compound	case	functional	remark	ΔE_des of the gaseous product [eV]
amorphous SiO2 with 4.1 OH per nm²	etch step (*O)SiF3 + HF(g) → *OH + SiF4(g) (HF breaking the last Si-O back bond; once the site has reacted with 2 HF), at a site where one Si atom starts bonded to F at 1.57, F at 1.57, F at 1.57, O at 1.59 Å, 1.45 nm² cell	HSE06-D3(BJ)//r2SCAN+rVV10	not checked against measurements; a better way to the gas may need less; one patch of a glass that a learned potential made; one site of one small amorphous model; the surface is metastable, as it has a lower form	0.33